monoclinic HfO<sub>2</sub> in P2<sub>1</sub>/c, vacancy–tungsten defect pair (V<sub>Hf</sub>–W<sub>Hf</sub>), charge -3, spin 1/2, about C1 symmetry, nucleus: Hf with 7 O at 2.06 to 2.25 Å, 3.48 Å from the atom with the most spin
functional: PBEsol on HSE06 geometries
atomic spin population (Voronoi partitioning): 0.006 electrons

Si-I, nickel–tin defect pair (Ni<sub>i</sub>–Sn<sub>Si</sub>), charge +1, spin 1/2, about Cs symmetry, nucleus: Si with 4 Si at 2.36 Å, 5.9 Å from the atom with the most spin, mean of 2 alike
functional: PBEsol on HSE06 geometries
remark: sensitive to the k-mesh
atomic spin population (Voronoi partitioning): 0.015 electrons

3C-SiC in F-43m, Cu on Si's site, 3C polytype, charge 0, spin 3/2, about Td symmetry, nucleus: Si with 4 C at 1.89 Å, 5.34 Å from the atom with the most spin, mean of 12 alike
functional: r2SCAN on HSE06 geometries
atomic spin population (Voronoi partitioning): -0.001 electrons